Computed values

Crystal, Case, Functional, Remark, ²⁹Si Fermi contact term [MHz], Anisotropic ²⁹Si hyperfine constant b (A∥ = a + 2b) [MHz]
elemental silicon (Si), "Te-Ge pair (Te_Si–Ge_Si), charge +1, spin 1/2, about C3v symmetry, nucleus: Si with 4 Si at 2.35 to 2.36 Å, 8.17 Å from the atom with the most spin, mean of 6 alike", DD-PBE0 on HSE06 geometries, probably depends on the cell's size; sensitive to the k-mesh; the isotropic part lacks core polarization, -16.5, -0.24
4H-carborundum, "O-Ga pair (O_C–Ga_Si), 4H polytype, charge 0, spin 1/2, on the hexagonal site of Si and the quasi-cubic site of C, about C1 symmetry, nucleus: Si with 4 C at 1.84 to 1.89 Å, 3.15 Å from the atom with the most spin", HSE06 hybrid DFT, the isotropic part lacks core polarization, -79.2, -1.62